Calculated properties

DFT (LDA) gives Y2ZnSnO6 (C2/m, no. 12) a cell volume per atom of 11.8 Å3/atom.

DFT (r2SCAN) gives CrMnGe (P63/mmc, no. 194) (remark: doubtful) a cell volume per atom of 13.4 Å3/atom.

DFT (PBEsol) predicts that In3AuAl2Sb6 (Pmm2) has a cell volume per atom of 31.7 Å3/atom.

DFT (PBEsol) predicts that HfTiRh6In4 (Amm2) (-2% biaxial strain in the (001) plane) has a cell volume per atom of 15.8 Å3/atom.

SevenNet-l3i5 (machine-learned potential) gives Co4Pd3Ni3 (P3m1, no. 156) (under uniaxial strain of +1% in the [11-20] direction) a cell volume per atom of 12.5 Å3/atom.

r2SCAN+rVV10 predicts that TiSnPtS6 (Cm, no. 8) has a cell volume per atom of 20.5 Å3/atom.

CHGNet 0.3.0 (machine-learned potential) gives SnSiO4 (P312) (+1.5% biaxial strain in the (0001) plane) a cell volume per atom of 20.3 Å3/atom.

PET-OMat-S (machine-learned potential) predicts that V2Ti3Si4 (P21/c, no. 14) ((001) plane strained biaxially by +1.5%) has a cell volume per atom of 14.8 Å3/atom.

PET-OMat-S+D3(BJ) (machine-learned potential) predicts that ordered MoS1.5Te0.25Se0.25 (P1, no. 1) has a cell volume per atom of 18.6 Å3/atom.

DFT (PBEsol) gives Pd2Zn3 (P-3m1, no. 164) ((0001) plane strained biaxially by +3%) a cell volume per atom of 16.2 Å3/atom.

SevenNet-0 (machine-learned potential) gives ZrNiPdSi2 (I-4m2, no. 119) a cell volume per atom of 15.0 Å3/atom.

DFT (PBEsol) predicts that Nb7Ru (Im-3m, no. 229) (under uniaxial strain of +4.5% in the [001] direction) has a cell volume per atom of 17.1 Å3/atom.